Relaxed structures from a DFT study of interstitial H near the interface of HfO2 on Ga-terminated GaAs(001)

They can include metastable forms and reference structures, such as a clean host or a free molecule. Learned potentials proposed many of the starting structures, and made any amorphous part.

A periodic cell (As40Ga48H3Hf38O87, charge +1), relaxed in r2SCAN:
216
Lattice="11.3358 0 0 0 11.3358 0 0.2078 -0.655 27.7449" pbc="T T T"
Ga 5.544 8.338 0.237
Ga 3.359 10.881 0.214
Ga 8.47 0.125 0.406
Ga 11.076 3.057 0.372
Ga 5.849 2.793 0.476
Ga 2.522 5.558 0.466
Ga 0.413 8.17 0.58
Ga 8.713 5.589 0.777
As 7.221 9.682 1.636
As 4.325 1.308 1.685
As 4.234 6.889 1.743
As 9.996 1.378 1.79
As 1.692 9.822 1.772
As 1.357 4.068 1.9
As 7.198 4.149 1.95
As 10.149 7.033 2.021
Ga 0.162 11.234 3.128
Ga 5.811 11.177 3.103
Ga 2.903 2.672 3.2
Ga 5.707 5.593 3.233
Ga 8.603 2.694 3.321
Ga 2.929 8.332 3.255
Ga 8.621 8.455 3.259
Ga 0.119 5.542 3.408
As 7.168 1.246 4.625
As 1.513 1.274 4.627
As 4.324 4.122 4.611
As 7.175 6.991 4.619
As 4.375 9.796 4.582
As 10.069 9.866 4.614
As 9.992 4.12 4.727
As 1.557 6.968 4.735
Ga 5.767 2.708 6.027
Ga 5.77 8.402 6.042
Ga 2.944 11.186 6.035
Ga 8.628 -0.105 6.059
Ga 0.108 2.691 6.075
Ga 2.966 5.536 6.103
Ga 8.556 5.561 6.083
Ga 0.102 8.413 6.069
As 4.359 1.29 7.427
As 10.001 6.986 7.447
As 7.192 9.81 7.44
As 10.028 1.299 7.499
As 1.529 4.109 7.459
As 7.162 4.124 7.495
As 4.377 6.979 7.487
As 1.523 9.804 7.499
Ga 0.089 5.538 8.826
Ga 0.097 -0.119 8.931
Ga 5.778 -0.108 8.857
Ga 2.977 2.716 8.852
Ga 8.61 2.713 8.917
Ga 5.769 5.566 8.929
Ga 2.941 8.375 8.919
Ga 8.579 8.391 8.859
As 1.585 1.319 10.268
As 7.179 1.278 10.308
As 4.344 4.127 10.314
As 10.034 4.169 10.297
As 1.507 6.89 10.263
As 7.185 7.017 10.318
As 4.385 9.824 10.296
As 9.944 9.798 10.292
Ga 0.214 2.778 11.643
Ga 11.361 8.3 11.584
Ga 2.988 -0.077 11.712
Ga 5.779 2.711 11.71
Ga 8.612 5.605 11.704
Ga 8.495 -0.187 11.794
Ga 2.902 5.503 11.759
Ga 5.784 8.446 11.766
As 10.107 1.328 12.904
As 1.517 9.691 12.86
As 7.185 4.205 13.109
As 4.344 6.989 13.074
As 4.395 1.347 13.195
As 9.971 6.998 13.163
As 1.525 4.086 13.265
As 7.072 9.788 13.363
Ga 11.198 10.878 14.079
Ga 8.613 2.624 14.236
Ga 2.771 8.281 14.393
Ga 5.584 5.455 14.476
Ga 0.27 5.807 14.483
Ga 6.008 0.295 14.731
Ga 3.265 2.956 14.655
Ga 8.724 8.49 14.688
O 7.569 1.286 14.913
O 9.841 9.946 14.953
O 1.618 6.972 15.057
O 4.289 4.369 15.313
H 3.289 9.275 15.481
O 0.615 -0.155 15.747
O 9.076 2.961 16.026
O 3.147 1.988 16.183
O 5.96 6.039 16.189
O 11.129 5.416 16.262
O 8.23 7.774 16.355
O 5.861 0.765 16.547
O 10.881 8.086 16.498
O 5.488 9.053 16.741
Hf 7.861 1.454 17.005
Hf 10.505 10.169 16.954
Hf 1.699 0.889 17.057
Hf 1.364 6.957 17.121
O 3.435 7.209 17.091
O 8.79 -0.203 17.203
O 0.784 2.735 17.155
O 3.384 -0.238 17.317
Hf 10.425 3.802 17.278
Hf 4.23 5.229 17.256
Hf 6.436 7.553 17.444
O 2.2 5.113 17.637
Hf 3.749 9.193 17.741
O 1.653 8.949 17.754
Hf 9.717 7.325 17.911
Hf 4.595 1.427 18.01
O 11.398 0.256 18.2
O 4.083 3.478 18.297
O 9.253 5.302 18.283
O 9.213 2.325 18.549
O 6.606 2.072 18.583
O 5.323 6.12 18.695
O 10.303 9.149 18.755
Hf 1.975 3.544 18.881
O 0.19 6.905 18.879
O 7.899 7.833 18.891
O 2.466 1.536 18.999
O 11.266 3.863 19.2
O 4.966 8.546 19.3
O 4.944 0.203 19.51
Hf 0.888 8.973 19.66
Hf 10.592 1.145 19.834
O 2.527 7.332 20.032
O 2.713 10.083 20.037
Hf 9.621 4.717 20.172
Hf 7.652 2.139 20.294
O 8.825 0.464 20.412
Hf 4.493 6.796 20.509
O 2.267 4.584 20.606
O 0.218 10.75 20.665
O 7.701 4.147 20.801
Hf 7.934 8.091 20.831
Hf 4.854 10.031 20.775
Hf 2.308 0.449 21.11
O 0.789 1.886 21.063
O 9.712 2.765 21.084
O 9.258 6.554 21.077
O 5.001 4.818 21.254
O 6.432 6.861 21.304
O 6.76 9.715 21.286
O 11.135 5.094 21.549
Hf 1.433 6.392 21.476
O 0.453 8.188 21.517
O 9.256 9.42 21.615
O 3.51 2.194 21.732
O 6.762 1.188 21.829
O 4.365 8.363 21.951
O 4.101 -0.11 22.21
Hf 8.073 -0.355 22.254
Hf 3.417 4.088 22.254
Hf 11.253 3.136 22.447
Hf 6.668 5.04 22.35
O 3.198 6.237 22.435
Hf 11.07 9.883 22.615
O 1.594 10.792 22.761
Hf 10.029 6.331 23.067
O 9.895 0.217 23.161
O 1.643 3.879 23.234
O 7.97 6.316 23.307
Hf 4.656 1.43 23.383
O 6.351 3.155 23.437
O 0.672 6.425 23.527
O 9.893 4.258 23.562
O 10.109 8.333 23.719
Hf 4.134 7.664 23.826
O 5.536 5.668 24.018
O 0.291 2.008 24.054
O 7.68 10.287 24.079
O 3.917 3.417 24.222
O 2.963 1.121 24.525
O 6.033 8.021 24.519
O 2.274 8.313 24.519
O 4.342 9.792 24.461
Hf 2.396 10.392 24.695
O 5.942 0.785 24.834
O 11.472 10.241 24.791
Hf 10.518 0.72 25.149
Hf 7.103 2.495 25.133
Hf 1.908 2.929 25.091
O 3.331 6.151 25.234
O 9.617 6.326 25.291
Hf 7.382 6.572 25.251
Hf 6.192 9.854 25.26
O 9.064 2.148 25.366
Hf 1.381 6.591 25.412
O 7.74 4.465 25.455
Hf 9.852 4.299 25.58
O 0.6 4.59 25.593
Hf 9.898 8.791 25.618
Hf 4.727 4.747 25.68
O 7.961 8.386 26.11
O 0.507 1.789 26.462
O 9.575 10.659 26.521
O 5.799 3.047 26.611
O 11.421 7.926 26.559
O 2.468 10.615 26.621
O 3.109 3.887 26.667
O 5.852 6.276 26.676
O 5.168 9.356 27.211
O 7.113 0.518 27.508
H 8.244 5.883 27.477
O 1.772 6.309 27.519
O 10.034 3.725 27.573
H 6.397 -0.123 27.676

A periodic cell (As40Ga48H3Hf38O87, charge +1), relaxed in r2SCAN:
216
Lattice="11.3358 0 0 0 11.3358 0 0.2078 -0.655 27.7449" pbc="T T T"
Ga 3.372 10.864 0.184
Ga 8.336 0.32 0.272
Ga 5.528 8.319 0.252
Ga 5.956 2.703 0.443
Ga 11.143 3.014 0.397
Ga 2.52 5.567 0.467
Ga 0.421 8.183 0.581
Ga 8.749 5.536 0.806
As 4.371 1.287 1.63
As 7.205 9.767 1.554
As 9.973 1.358 1.761
As 4.228 6.885 1.755
As 1.692 9.842 1.759
As 1.381 4.076 1.913
As 7.171 4.164 1.954
As 10.152 7.043 2.011
Ga 0.153 11.246 3.112
Ga 5.81 11.182 3.08
Ga 2.958 2.661 3.161
Ga 5.712 5.612 3.246
Ga 2.928 8.352 3.246
Ga 8.612 8.518 3.192
Ga 8.61 2.712 3.294
Ga 0.121 5.554 3.411
As 1.526 1.291 4.594
As 7.172 1.257 4.604
As 4.334 4.125 4.607
As 7.186 7.038 4.589
As 4.379 9.81 4.574
As 10.067 9.876 4.598
As 9.993 4.129 4.718
As 1.562 6.982 4.729
Ga 2.941 -0.135 6.017
Ga 8.626 -0.091 6.042
Ga 5.777 2.714 6.017
Ga 5.773 8.419 6.032
Ga 0.12 2.7 6.055
Ga 2.969 5.541 6.093
Ga 8.557 5.587 6.058
Ga 0.098 8.422 6.058
As 4.359 1.3 7.418
As 10 6.997 7.441
As 7.192 9.825 7.434
As 10.034 1.31 7.482
As 1.53 4.118 7.453
As 7.166 4.143 7.478
As 4.381 6.988 7.476
As 1.521 9.817 7.486
Ga 2.977 2.724 8.845
Ga 0.087 5.546 8.819
Ga 0.095 -0.109 8.92
Ga 5.775 -0.097 8.851
Ga 8.614 2.727 8.9
Ga 5.769 5.575 8.919
Ga 2.939 8.385 8.905
Ga 8.576 8.403 8.852
As 1.582 1.328 10.264
As 7.179 1.292 10.299
As 4.343 4.136 10.308
As 10.033 4.177 10.294
As 1.505 6.9 10.256
As 7.183 7.025 10.314
As 4.381 9.832 10.29
As 9.943 9.809 10.288
Ga 0.21 2.784 11.64
Ga 11.357 8.308 11.579
Ga 2.983 -0.071 11.707
Ga 5.778 2.721 11.706
Ga 8.609 5.612 11.702
Ga 8.491 -0.176 11.787
Ga 2.898 5.51 11.752
Ga 5.778 8.451 11.76
As 10.101 1.335 12.908
As 1.51 9.699 12.861
As 7.183 4.212 13.113
As 4.339 6.994 13.073
As 4.391 1.356 13.192
As 9.966 7.005 13.164
As 1.522 4.092 13.264
As 7.065 9.796 13.359
Ga 11.186 10.88 14.08
Ga 8.605 2.628 14.244
Ga 2.765 8.286 14.391
Ga 5.576 5.46 14.478
Ga 0.262 5.809 14.484
Ga 6 0.301 14.729
Ga 3.259 2.959 14.657
Ga 8.711 8.495 14.688
O 7.562 1.289 14.923
O 9.828 9.95 14.958
O 1.615 6.971 15.059
O 4.286 4.369 15.32
H 3.281 9.267 15.491
O 0.601 -0.156 15.751
O 9.064 2.96 16.04
O 3.131 1.991 16.187
O 5.949 6.047 16.194
O 11.115 5.417 16.265
O 8.221 7.782 16.363
O 10.875 8.088 16.5
O 5.847 0.771 16.55
O 5.478 9.063 16.762
Hf 7.846 1.454 17.015
Hf 10.489 10.171 16.957
Hf 1.685 0.888 17.057
Hf 1.36 6.96 17.118
O 3.433 7.212 17.111
O 8.774 -0.203 17.215
O 0.77 2.737 17.161
O 3.37 -0.238 17.323
Hf 10.412 3.806 17.284
Hf 4.224 5.23 17.26
Hf 6.426 7.556 17.453
O 2.192 5.112 17.629
O 1.647 8.95 17.757
Hf 3.743 9.197 17.766
Hf 9.71 7.324 17.911
Hf 4.582 1.423 18.016
O 11.382 0.26 18.204
O 4.071 3.476 18.301
O 9.243 5.3 18.295
O 6.591 2.058 18.6
O 9.194 2.323 18.573
O 5.322 6.109 18.706
O 10.293 9.144 18.756
Hf 1.962 3.545 18.87
O 0.187 6.905 18.878
O 7.891 7.824 18.902
O 2.446 1.535 19.006
O 11.252 3.855 19.212
O 4.973 8.534 19.316
O 4.92 0.192 19.518
Hf 0.879 8.963 19.656
Hf 10.589 1.142 19.847
O 2.527 7.321 20.045
O 2.709 10.07 20.038
Hf 9.607 4.708 20.183
Hf 7.644 2.124 20.306
O 8.826 0.461 20.447
Hf 4.497 6.781 20.52
O 2.244 4.581 20.601
O 0.203 10.734 20.661
O 7.692 4.127 20.827
Hf 7.92 8.079 20.84
Hf 4.849 10.021 20.792
Hf 2.317 0.453 21.102
O 0.777 1.871 21.09
O 9.703 2.762 21.108
O 9.252 6.552 21.086
O 5.001 4.791 21.28
O 6.436 6.83 21.337
O 6.756 9.709 21.304
Hf 1.433 6.384 21.487
O 0.444 8.175 21.517
O 11.115 5.088 21.569
O 9.246 9.414 21.622
O 3.514 2.185 21.71
O 6.744 1.177 21.849
O 4.37 8.347 21.95
O 4.094 -0.118 22.225
Hf 3.388 4.072 22.24
Hf 8.066 -0.372 22.283
Hf 6.659 5 22.387
O 3.201 6.221 22.437
Hf 11.238 3.136 22.466
Hf 11.076 9.859 22.599
O 1.584 -0.534 22.748
Hf 10.025 6.327 23.07
O 9.901 0.185 23.219
O 1.627 3.881 23.238
O 7.979 6.257 23.328
Hf 4.691 1.451 23.367
O 6.332 3.087 23.535
O 0.667 6.429 23.536
O 9.912 4.248 23.638
O 10.094 8.333 23.718
Hf 4.16 7.642 23.829
O 5.554 5.651 24.042
O 0.271 2.024 24.078
O 7.665 10.279 24.1
O 3.902 3.429 24.206
O 4.382 9.758 24.436
O 2.967 1.134 24.504
O 6.055 8.002 24.53
O 2.301 8.307 24.483
Hf 2.47 10.389 24.648
O 5.891 0.74 24.85
O 0.214 10.18 24.781
Hf 10.682 0.602 25.15
Hf 1.921 2.926 25.098
O 3.35 6.165 25.245
Hf 7.043 2.419 25.272
O 9.614 6.381 25.304
Hf 7.362 6.544 25.269
Hf 6.19 9.839 25.305
Hf 1.408 6.618 25.413
O 7.771 4.395 25.469
O 9.144 2.095 25.56
Hf 9.881 4.406 25.647
O 0.611 4.619 25.616
Hf 9.872 8.754 25.626
Hf 4.718 4.73 25.691
O 7.947 8.361 26.13
O 0.587 1.742 26.48
H 8.957 1.88 26.505
O 9.585 10.659 26.465
O 5.721 3.068 26.621
O 11.428 7.931 26.555
O 2.496 10.598 26.572
O 3.081 3.892 26.659
O 5.872 6.231 26.7
O 7.432 1.006 27.246
O 5.101 9.259 27.17
H 8.387 5.779 27.393
O 1.792 6.332 27.516
O 10.064 3.656 27.585

A periodic cell (As40Ga48H3Hf38O87, charge +1), relaxed in r2SCAN:
216
Lattice="11.3358 0 0 0 11.3358 0 0.2078 -0.655 27.7449" pbc="T T T"
Ga 5.509 8.305 0.229
Ga 3.376 10.862 0.192
Ga 8.461 0.149 0.4
Ga 11.084 3.039 0.379
Ga 5.865 2.848 0.497
Ga 2.513 5.554 0.466
Ga 0.421 8.18 0.579
Ga 8.704 5.585 0.784
As 4.377 1.295 1.629
As 7.183 9.718 1.594
As 10.013 1.36 1.811
As 4.225 6.88 1.76
As 1.701 9.832 1.769
As 1.355 4.066 1.902
As 7.176 4.205 2.007
As 10.154 7.036 2.008
Ga 0.188 11.237 3.145
Ga 5.813 11.193 3.098
Ga 2.945 2.665 3.159
Ga 8.627 8.492 3.219
Ga 8.604 2.707 3.317
Ga 5.702 5.637 3.283
Ga 2.929 8.344 3.256
Ga 0.119 5.55 3.409
As 1.545 1.292 4.617
As 7.172 1.255 4.623
As 4.323 4.125 4.614
As 7.189 7.041 4.622
As 4.38 9.809 4.58
As 10.074 9.873 4.609
As 9.995 4.129 4.727
As 1.559 6.974 4.735
Ga 2.953 -0.139 6.036
Ga 5.77 2.716 6.027
Ga 8.633 -0.097 6.056
Ga 0.123 2.7 6.066
Ga 2.964 5.538 6.104
Ga 8.561 5.58 6.076
Ga 0.102 8.417 6.069
Ga 5.775 8.428 6.051
As 4.367 1.297 7.432
As 7.199 9.826 7.449
As 10.04 1.306 7.49
As 1.532 4.114 7.465
As 7.167 4.137 7.488
As 4.383 6.986 7.482
As 10.005 6.993 7.452
As 1.527 9.811 7.494
Ga 0.091 5.542 8.831
Ga 0.1 -0.114 8.928
Ga 5.783 -0.098 8.866
Ga 2.981 2.72 8.856
Ga 8.617 2.721 8.908
Ga 5.771 5.573 8.927
Ga 2.944 8.38 8.915
Ga 8.582 8.398 8.863
As 1.588 1.321 10.269
As 7.189 1.287 10.309
As 4.349 4.132 10.314
As 10.036 4.171 10.299
As 1.512 6.895 10.264
As 7.187 7.02 10.319
As 4.388 9.826 10.296
As 9.95 9.803 10.294
Ga 0.216 2.778 11.645
Ga 11.364 8.302 11.586
Ga 2.991 -0.077 11.712
Ga 5.784 2.716 11.71
Ga 8.613 5.605 11.706
Ga 8.499 -0.184 11.797
Ga 2.905 5.505 11.76
Ga 5.785 8.446 11.768
As 10.11 1.327 12.911
As 1.521 9.691 12.864
As 7.189 4.206 13.113
As 4.347 6.989 13.079
As 4.399 1.347 13.192
As 9.973 6.997 13.164
As 1.528 4.085 13.264
As 7.075 9.787 13.364
Ga 11.198 10.873 14.083
Ga 8.612 2.622 14.241
Ga 2.771 8.276 14.398
Ga 5.583 5.45 14.479
Ga 0.27 5.801 14.485
Ga 6.008 0.292 14.731
Ga 3.264 2.948 14.656
Ga 8.723 8.484 14.692
O 7.569 1.282 14.916
O 9.843 9.937 14.955
O 1.618 6.965 15.06
O 4.288 4.36 15.314
H 3.285 9.267 15.49
O 0.616 -0.167 15.751
O 9.074 2.953 16.032
O 3.143 1.975 16.18
O 5.961 6.026 16.194
O 11.131 5.404 16.263
O 8.228 7.766 16.359
O 5.86 0.755 16.549
O 10.88 8.073 16.501
O 5.488 9.041 16.746
Hf 7.861 1.444 17.009
Hf 10.505 10.156 16.957
Hf 1.701 0.876 17.061
Hf 1.365 6.945 17.125
O 3.436 7.196 17.095
O 8.791 -0.213 17.204
O 0.784 2.72 17.161
O 3.386 -0.252 17.32
Hf 10.426 3.791 17.282
Hf 4.23 5.214 17.259
Hf 6.434 7.539 17.449
O 2.2 5.1 17.641
Hf 3.751 9.179 17.746
O 1.654 8.936 17.758
Hf 9.716 7.314 17.915
Hf 4.596 1.411 18.017
O 11.401 0.24 18.206
O 4.082 3.463 18.297
O 9.25 5.289 18.287
O 6.605 2.055 18.589
O 9.212 2.31 18.555
O 5.323 6.102 18.7
O 10.302 9.136 18.757
Hf 1.973 3.528 18.882
O 0.189 6.893 18.88
O 7.896 7.817 18.897
O 2.471 1.522 19.003
O 11.265 3.854 19.203
O 4.965 8.527 19.305
O 4.946 0.184 19.514
Hf 0.886 8.957 19.662
Hf 10.588 1.121 19.839
O 2.525 7.31 20.034
O 2.712 10.068 20.047
Hf 9.614 4.696 20.175
Hf 7.649 2.114 20.302
O 8.82 0.44 20.416
Hf 4.491 6.774 20.514
O 2.262 4.559 20.612
O 0.211 10.728 20.671
O 7.697 4.119 20.815
Hf 7.925 8.066 20.837
Hf 4.848 10.013 20.783
Hf 2.309 0.434 21.123
O 0.788 1.868 21.063
O 9.711 2.742 21.087
O 9.252 6.533 21.08
O 4.995 4.788 21.262
O 6.428 6.829 21.315
O 6.754 9.691 21.293
O 11.129 5.075 21.548
Hf 1.429 6.371 21.476
O 0.451 8.168 21.519
O 9.249 9.395 21.62
O 6.761 1.169 21.841
O 3.505 2.17 21.753
O 4.36 8.341 21.951
O 4.106 -0.126 22.222
Hf 8.064 -0.38 22.263
Hf 3.408 4.066 22.262
Hf 11.252 3.119 22.446
Hf 6.658 5.007 22.362
O 3.194 6.216 22.435
Hf 11.066 9.858 22.614
O 1.588 10.777 22.766
Hf 10.023 6.31 23.069
O 9.89 0.191 23.16
O 1.633 3.872 23.244
O 7.964 6.28 23.312
Hf 4.661 1.411 23.411
O 6.333 3.106 23.482
O 0.665 6.405 23.529
O 9.896 4.241 23.565
O 10.098 8.313 23.721
Hf 4.122 7.642 23.826
O 0.301 1.981 24.045
O 5.53 5.635 24.021
O 7.655 10.278 24.087
O 3.901 3.395 24.229
O 2.96 1.101 24.538
O 6.025 7.99 24.511
O 2.26 8.297 24.514
O 4.332 9.765 24.457
Hf 2.389 10.373 24.698
O 11.465 10.219 24.793
O 5.92 0.753 24.901
Hf 10.522 0.7 25.133
Hf 1.903 2.911 25.096
Hf 7.094 2.457 25.184
O 3.318 6.137 25.23
O 9.083 2.148 25.329
O 9.609 6.308 25.292
Hf 7.374 6.542 25.256
Hf 6.17 9.812 25.273
Hf 1.371 6.578 25.413
O 7.741 4.436 25.472
Hf 9.848 4.276 25.579
O 0.585 4.574 25.613
Hf 9.884 8.77 25.618
Hf 4.714 4.726 25.682
O 7.947 8.362 26.108
O 0.499 1.775 26.461
O 9.552 10.647 26.511
O 5.764 3.078 26.624
O 11.411 7.917 26.56
O 2.455 10.596 26.623
O 3.087 3.878 26.67
O 5.844 6.249 26.676
O 5.114 9.272 27.175
O 7.572 1.103 27.478
H 8.327 1.72 27.485
H 8.246 5.874 27.474
O 1.778 6.315 27.52
O 9.963 3.648 27.582

A periodic cell (As40Ga48H3Hf38O87, charge -1), relaxed in r2SCAN:
216
Lattice="11.3358 0 0 0 11.3358 0 0.2078 -0.655 27.7449" pbc="T T T"
Ga 3.309 10.805 0.202
Ga 8.22 11.229 0.188
Ga 6.041 2.792 0.314
Ga 5.374 8.215 0.288
Ga 10.996 2.974 0.392
Ga 2.466 5.474 0.467
Ga 0.425 8.146 0.611
Ga 8.693 5.574 0.786
As 4.464 1.276 1.531
As 9.779 1.262 1.668
As 7.148 9.523 1.651
As 4.138 6.787 1.816
As 1.633 9.839 1.803
As 1.323 3.963 1.899
As 7.128 4.203 1.979
As 10.148 7 2.037
Ga 5.813 11.122 3.027
Ga 2.983 2.57 3.086
Ga 0.029 11.241 3.072
Ga 8.542 2.672 3.251
Ga 5.659 5.574 3.295
Ga 2.875 8.321 3.258
Ga 8.567 8.384 3.267
Ga 0.11 5.481 3.394
As 1.49 1.246 4.548
As 7.133 1.214 4.6
As 4.282 4.06 4.619
As 4.355 9.781 4.563
As 10.015 9.832 4.608
As 9.956 4.069 4.7
As 1.52 6.934 4.741
As 7.142 6.954 4.675
Ga 8.594 -0.118 6.039
Ga 0.108 2.663 6.025
Ga 5.739 2.662 6.012
Ga 5.741 8.402 6.044
Ga 2.896 11.159 5.988
Ga 2.941 5.502 6.093
Ga 8.534 5.506 6.082
Ga 0.062 8.388 6.055
As 4.316 1.256 7.415
As 9.969 6.958 7.446
As 7.163 9.808 7.449
As 10.019 1.282 7.478
As 1.496 4.085 7.456
As 7.136 4.081 7.5
As 4.353 6.958 7.485
As 1.493 9.781 7.488
Ga 2.955 2.697 8.839
Ga 0.066 5.522 8.822
Ga 0.076 -0.133 8.918
Ga 5.745 -0.115 8.856
Ga 8.602 2.69 8.911
Ga 5.754 5.55 8.921
Ga 2.917 8.361 8.91
Ga 8.553 8.377 8.851
As 1.566 1.309 10.27
As 7.159 1.27 10.311
As 4.323 4.113 10.307
As 10.015 4.158 10.306
As 1.483 6.879 10.264
As 7.17 7.003 10.322
As 4.361 9.813 10.301
As 9.921 9.788 10.289
Ga 0.206 2.776 11.649
Ga 11.339 8.296 11.585
Ga 2.971 -0.081 11.719
Ga 5.768 2.716 11.712
Ga 8.602 5.601 11.719
Ga 8.476 -0.194 11.795
Ga 2.887 5.495 11.752
Ga 5.77 8.439 11.765
As 10.09 1.329 12.905
As 1.496 9.685 12.863
As 7.167 4.213 13.13
As 4.329 6.983 13.065
As 4.383 1.36 13.202
As 9.958 7.003 13.184
As 1.514 4.097 13.277
As 7.054 9.786 13.372
Ga 11.181 10.879 14.082
Ga 8.607 2.632 14.248
Ga 2.781 8.296 14.397
Ga 5.579 5.494 14.506
Ga 0.273 5.829 14.51
Ga 6.008 0.316 14.733
Ga 3.272 2.993 14.667
Ga 8.706 8.501 14.719
O 7.59 1.272 14.92
O 9.825 9.957 14.964
O 1.638 6.979 15.077
O 4.295 4.399 15.338
H 3.349 9.281 15.447
O 0.605 -0.136 15.74
O 9.063 2.986 16.033
O 3.147 2.015 16.18
O 5.941 6.109 16.212
O 11.116 5.44 16.276
O 8.217 7.808 16.392
O 5.857 0.816 16.537
O 10.889 8.109 16.502
O 5.472 9.122 16.854
Hf 1.696 0.913 17.046
Hf 7.864 1.471 17.026
Hf 10.507 10.186 16.968
O 0.786 2.761 17.144
Hf 1.387 7 17.144
O 8.786 -0.19 17.213
O 3.451 7.271 17.169
O 3.374 -0.218 17.275
Hf 10.423 3.817 17.297
Hf 4.238 5.272 17.295
Hf 6.408 7.6 17.524
O 2.207 5.14 17.636
O 1.654 8.995 17.763
Hf 9.72 7.341 17.918
Hf 3.744 9.266 17.895
Hf 4.593 1.429 18.012
O 11.396 0.287 18.191
O 4.095 3.498 18.296
O 9.265 5.323 18.31
O 9.224 2.338 18.542
O 6.609 2.066 18.617
O 5.338 6.123 18.737
O 10.308 9.168 18.761
Hf 1.989 3.566 18.884
O 0.205 6.937 18.878
O 7.921 7.847 18.925
O 2.491 1.55 18.975
O 11.285 3.89 19.198
O 4.965 0.089 19.409
O 5.031 8.528 19.375
Hf 0.897 8.988 19.677
Hf 10.606 1.152 19.849
O 2.752 10.09 20.003
O 2.562 7.375 20.055
Hf 9.647 4.744 20.207
Hf 7.675 2.166 20.323
O 8.837 0.486 20.426
O 2.305 4.632 20.578
Hf 4.53 6.814 20.596
O 0.249 10.766 20.654
O 7.738 4.169 20.841
Hf 4.915 10.036 20.832
Hf 7.974 8.108 20.871
O 0.824 1.906 21.04
Hf 2.345 0.466 21.113
O 9.745 2.776 21.074
O 9.286 6.57 21.115
O 5.062 4.833 21.292
O 6.811 9.744 21.308
O 6.477 6.886 21.356
Hf 1.474 6.419 21.507
O 0.481 8.208 21.521
O 11.178 5.109 21.553
O 9.288 9.452 21.639
O 3.536 2.227 21.676
O 6.768 1.21 21.835
O 4.427 8.396 22.022
O 4.147 -0.052 22.184
Hf 3.443 4.113 22.231
Hf 8.107 -0.332 22.311
Hf 6.714 5.059 22.436
O 3.249 6.263 22.439
Hf 11.283 3.134 22.462
Hf 11.112 9.903 22.631
O 1.653 -0.532 22.737
O 9.941 0.242 23.143
Hf 10.072 6.329 23.114
O 1.666 3.895 23.206
Hf 4.728 1.502 23.367
O 8.013 6.346 23.384
O 6.397 3.199 23.48
O 9.924 4.25 23.547
O 0.731 6.444 23.53
O 10.172 8.339 23.712
Hf 4.225 7.746 23.944
O 0.359 1.99 24.038
O 5.561 5.73 24.039
O 7.719 10.277 24.102
O 3.937 3.456 24.176
O 3.025 1.157 24.504
O 2.313 8.353 24.547
O 4.376 9.86 24.502
O 0.197 10.265 24.746
Hf 2.448 10.435 24.718
O 5.996 0.853 24.774
O 6.075 8.062 24.753
Hf 1.952 2.937 25.074
Hf 10.557 0.724 25.17
Hf 7.152 2.535 25.232
O 9.137 2.17 25.286
O 3.363 6.215 25.277
O 9.751 6.286 25.288
Hf 1.418 6.613 25.427
Hf 7.439 6.604 25.355
Hf 6.252 10.031 25.393
O 7.822 4.474 25.499
Hf 9.93 4.269 25.584
O 0.654 4.585 25.569
Hf 10.008 8.802 25.622
Hf 4.74 4.774 25.675
O 8.178 8.301 26.205
O 0.496 1.813 26.461
O 5.689 3.142 26.549
O 9.692 10.645 26.509
O 3.088 3.891 26.637
O 11.518 7.955 26.582
O 2.428 10.7 26.636
O 5.894 6.184 26.738
O 6.876 -0.454 27.066
O 4.761 8.978 27.207
H 7.605 1.768 27.27
H 8.287 5.909 27.488
O 1.751 6.258 27.546
O 10.033 3.719 27.592
